Task: estimate the LAK result for orthorhombic IrPtCuAl$_{3}$ in #25.
Answer: calculated band gap E$_{g}$ 0.0 eV

Q: What does HSE06+D3(BJ) give for CBrN in Pmmn (on the lattice of CClN)?
A: The calculated band gap E$_{g}$ is 6.0 eV.

Task: estimate the DFT (LDA) result for tetragonal CuPtNiGa in #129.
Answer: calculated band gap E$_{g}$ 0.0 eV

Q: What does r2SCAN+D3(BJ) give for rhombohedral ordered In$_{0.75}$Ga$_{0.25}$Te$_{0.25}$Se$_{0.75}$ in #160 (uniaxial ε_[11-20] = -2.4%, ε$_{⊥}$ = 0)?
A: The calculated band gap E$_{g}$ is 0.4 eV.

Task: estimate the hybrid DFT (HSE06) result for orthorhombic Mn$_{2}$NiSn$_{3}$ in #65.
Answer: calculated band gap E$_{g}$ 0.0 eV

Task: estimate the DFT (PBEsol) result for monoclinic Pd$_{8}$AgAu in #10.
Answer: calculated band gap E$_{g}$ 0.0 eV

Q: What does hybrid DFT (HSE06) give for triclinic Zn$_{3}$Cd$_{3}$S$_{5}$Se in #1 (cell parameters taken from Mg$_{3}$Zn$_{3}$S$_{5}$Se)?
A: The calculated band gap E$_{g}$ is 2.7 eV.

Q: What does OFR2 give for cubic Cu$_{6}$ZnO$_{8}$ in #225?
A: The calculated band gap E$_{g}$ is 0.0 eV.